DFT results

* K4Ba3Bi7O21 (space group P4/mmm): r²SCAN+rVV10 B_0 125 GPa
* CsAg (space group Fm-3m): r²SCAN+rVV10 enthalpy of formation 0.24 eV per atom